First-principles data

We ran HSE06 on Mg3Zn2Sn (No. 123) (remark: without LO-TO splitting) and found that its highest optical phonon frequency at Γ is 225 cm⁻¹.
We ran HSE06 on ordered ZnS0.5Se0.5 (No. 122) (remark: without LO-TO splitting) and found that its highest optical phonon frequency at Γ is 306 cm⁻¹.
We ran PBEsol on B1 titanium(IV) carbide (-1.5% strain applied along the [001] axis) (remark: without LO-TO splitting) and found that its highest optical phonon frequency at Γ is 581 cm⁻¹.
When half-Heusler TaIrGe is calculated with PBEsol (remark: without LO-TO splitting), the highest optical phonon frequency at Γ is 210 cm⁻¹.
When YAl3N4 (R3m) is calculated with PBEsol (remark: without LO-TO splitting), the highest optical phonon frequency at Γ is 808 cm⁻¹.
When NbW3 (No. 71) is calculated with r²SCAN (remark: without LO-TO splitting), the highest optical phonon frequency at Γ is 264 cm⁻¹.
When ilmenite-type zinc tin trioxide (under biaxial strain of -1.5% in the (0001) plane) is calculated with r²SCAN (remark: without LO-TO splitting), the highest optical phonon frequency at Γ is 650 cm⁻¹.
When BeCd2Te3 (No. 156) is calculated with PBEsol (remark: without LO-TO splitting), the highest optical phonon frequency at Γ is 471 cm⁻¹.
We ran PBEsol on WRh2 (No. 71) (remark: without LO-TO splitting) and found that its highest optical phonon frequency at Γ is 227 cm⁻¹.
We ran PBEsol on CaMgPd2O6 (Amm2) (remark: without LO-TO splitting) and found that its highest optical phonon frequency at Γ is 676 cm⁻¹.
When CuAu-type NbIr is calculated with PBEsol+SOC (remark: without LO-TO splitting), the highest optical phonon frequency at Γ is 209 cm⁻¹.
We ran PBEsol on ordered GaP0.2As0.2Sb0.6 (No. 160) (under biaxial strain of -1.6% in the (10-10) plane) (remark: without LO-TO splitting) and found that its highest optical phonon frequency at Γ is 349 cm⁻¹.